DFT results

The reaction Mo(cht)(CO)3 → Mo(cht)(CO)2* + CO (Mo(cht)(CO)3 = tricarbonyl(cycloheptatriene)molybdenum) at a full inhibitor layer of acetic acid (bound by AcOH + OH* → C2H3O2* + H2O; 3.4 per nm²), less one molecule per cell, on OH-terminated amorphous SiO$_{2}$ (4.1 OH nm⁻²) (1.45 nm² supercell, gas pressure 10 Pa) was studied in transition-state theory on rev-vdW-DF2//r2SCAN+rVV10 (remark: not checked against measurements; from a constrained structure, not a true saddle; one patch of a glass that a learned potential made; the slab has a lower form; with estimated vibrations), where its lg(k/s⁻¹) for the reaction starting from the adsorbed state, 250 °C equals -8.9.